## C<sub>5</sub>H<sub>16</sub>Cl<sub>2</sub>MgO<sub>9</sub>P<sub>2</sub> in P-1, No. 2
r²SCAN+rVV10 results
effective mass of conduction electrons along a direction inclined 27° to the reciprocal lattice vector a*: 16 mₑ
electron effective mass at 18° from [10−1]: 24 mₑ
electron effective mass at 26° from the b axis: 39 mₑ

## TlH<sub>3</sub>Cl<sub>6</sub> in R3m, No. 160
r²SCAN+rVV10 results
electron effective mass along [001]: 0.75 mₑ

## Rb2TlInSe4 in I-4
r²SCAN+rVV10 results
effective mass of electrons in the (001) plane: 0.35 mₑ
electron effective mass along [001]: 0.36 mₑ

## BaCuIO<sub>6</sub> in P312, No. 149
DFT (r2SCAN) results
effective mass of electrons in the (001) plane: 9.3 mₑ
electron effective mass along [001]: 14 mₑ

## rubidium calcium plutonium chloride (RbCa<sub>2</sub>PuCl<sub>8</sub>) in P2/m, No. 10
r²SCAN+rVV10 results
effective electron mass at 18° to the ab-plane normal: 12 mₑ

## lead cadmium iodide (Pb<sub>2</sub>CdI<sub>6</sub>) in P-31m, No. 162
r²SCAN+rVV10 results
effective mass of electrons in the (001) plane: 0.58 mₑ
electron effective mass along [001]: 0.86 mₑ

## NaIBr in C2/m, No. 12
r²SCAN+rVV10 results
electron effective mass at 12° from [10−1]: 0.36 mₑ
effective electron mass in the b direction: 3.1 mₑ
effective electron mass at 22° to the ab-plane normal: 6.3 mₑ

## cesium potassium indium chloride (CsK<sub>2</sub>InCl<sub>6</sub>) in R3, No. 146
r²SCAN+rVV10 results
effective mass of electrons in the (001) plane: 0.94 mₑ
electron effective mass along [001]: 0.92 mₑ

## CdSe<sub>6</sub>Br<sub>2</sub> in C2/m, No. 12
r²SCAN+rVV10 results
effective electron mass in the b direction: 0.41 mₑ
electron effective mass at 11° from [10−1]: 0.52 mₑ
electron effective mass at 31° from [101]: 3.2 mₑ

## CsHgNiF6 in Imma
r²SCAN+U results
electron effective mass along [001]: 1.7 mₑ
effective electron mass in the a direction: 3.2 mₑ

## C<sub>20</sub>H<sub>18</sub>O<sub>2</sub> in P-1, No. 2
r²SCAN+rVV10 results
effective electron mass in the b direction: 19 mₑ

## potassium lead manganese chloride (KPbMnCl<sub>6</sub>) in C2/c, No. 15
r²SCAN+U+rVV10 results
electron effective mass at 13° from [101]: 4.0 mₑ
effective electron mass in the b direction: 7.6 mₑ
electron effective mass at 16° from [10−1]: 17 mₑ

## CdAt<sub>2</sub> in R-3m, No. 166
r²SCAN+rVV10 results
effective mass of electrons in the (001) plane: 0.28 mₑ
electron effective mass along [001]: 0.30 mₑ

## triclinic C13H11CdNO7 in P-1, triclinic
r²SCAN+rVV10 results
effective mass of conduction electrons along a direction inclined 5° to the reciprocal lattice vector a*: 4.6 mₑ
electron effective mass at 11° from the b axis: 13 mₑ

## KSmSe2 in R-3m
r²SCAN+rVV10 results
effective mass of electrons in the (001) plane: 0.46 mₑ
electron effective mass along [001]: 0.72 mₑ

## monoclinic Na2Ce2USe6 in No. 12
r²SCAN+rVV10 results
electron effective mass in a direction tilted 3 degrees from the a axis: 6.5 mₑ
effective electron mass in the b direction: 12 mₑ
effective electron mass at 3° to the ab-plane normal: 30 mₑ

## AgGaO(SeO<sub>4</sub>) in C2/c, No. 15
DFT (r2SCAN) results
effective electron mass in the b direction: 0.32 mₑ
effective electron mass at 6° to the ab-plane normal: 0.33 mₑ
electron effective mass in a direction tilted 6 degrees from the a axis: 0.41 mₑ

## Cu<sub>2</sub>CdGeTe<sub>3</sub>Se in Cm, No. 8
r²SCAN+rVV10 results
electron effective mass in a direction tilted 15 degrees from the a axis: 0.18 mₑ
effective electron mass in the b direction: 0.19 mₑ
effective electron mass at 15° to the ab-plane normal: 0.26 mₑ

## V<sub>3</sub>O<sub>5</sub>F in Pc, No. 7
r²SCAN+U results
electron effective mass at 25° from [101]: 3.5 mₑ
electron effective mass at 20° from [10−1]: 4.3 mₑ
effective electron mass in the b direction: 4.3 mₑ

## erbium plutonium iodide (ErPuI<sub>6</sub>) in R-3, No. 148
r²SCAN+rVV10 results
electron effective mass along [001]: 38 mₑ

## GaTiF5 in C2/c
r²SCAN+U results
electron effective mass along [001]: 2.5 mₑ

## calcium magnesium indium sulfide (CaMgIn<sub>4</sub>S<sub>8</sub>) in R3m, No. 160
DFT (r2SCAN) results
effective mass of electrons in the (001) plane: 0.16 mₑ
electron effective mass along [001]: 0.15 mₑ

## Ag<sub>3</sub>PS<sub>3</sub> in R3c, No. 161
DFT (r2SCAN) results
effective mass of electrons in the (001) plane: 0.49 mₑ
electron effective mass along [001]: 0.60 mₑ

## K<sub>2</sub>Pd(OH)<sub>6</sub> in R-3, No. 148
DFT (r2SCAN) results
effective mass of electrons in the (001) plane: 1.4 mₑ
electron effective mass along [001]: 0.98 mₑ

## cesium rubidium selenide (CsRbSe<sub>3</sub>) in Cmc2<sub>1</sub>, No. 36
r²SCAN+rVV10 results
effective electron mass in the a direction: 0.30 mₑ
electron effective mass along [001]: 0.54 mₑ
effective electron mass in the b direction: 3.7 mₑ

## monoclinic C14H6AgN7O3 in Cm, monoclinic
r²SCAN+rVV10 results
electron effective mass at 14° from [101]: 1.8 mₑ
electron effective mass at 9° from [10−1]: 9.0 mₑ
effective electron mass in the b direction: 25 mₑ

## K3NpTi2Te6 in C2/m
r²SCAN+rVV10 results
effective electron mass in the b direction: 0.41 mₑ
electron effective mass in a direction tilted 5 degrees from the a axis: 0.60 mₑ
effective electron mass at 5° to the ab-plane normal: 2.7 mₑ

## sodium silver selenide (NaAgSe) in Pnma, No. 62
DFT (r2SCAN) results
effective electron mass in the b direction: 0.10 mₑ
effective electron mass in the a direction: 0.11 mₑ
electron effective mass along [001]: 0.16 mₑ

## ZnNiO(AsO<sub>4</sub>) in Pnma, No. 62
r²SCAN+U results
effective electron mass in the b direction: 0.63 mₑ
electron effective mass along [001]: 0.87 mₑ
effective electron mass in the a direction: 1.0 mₑ

## sodium tin chloride (Na<sub>2</sub>Sn<sub>3</sub>Cl<sub>8</sub>) in C2/m, No. 12
r²SCAN+rVV10 results
effective electron mass in the b direction: 0.48 mₑ
electron mass 7° off the c-axis: 0.59 mₑ
effective mass of conduction electrons along a direction inclined 7° to the reciprocal lattice vector a*: 2.1 mₑ

## ordered Mg<sub>0.25</sub>Zn<sub>0.75</sub>Se in I-42m, No. 121
DFT (r2SCAN) results
effective mass of electrons in the (001) plane: 0.16 mₑ
electron effective mass along [001]: 0.16 mₑ

## Y<sub>6</sub>FeSi<sub>2</sub>S<sub>14</sub> in P3, No. 143
DFT (r2SCAN) results
effective mass of electrons in the (001) plane: 28 mₑ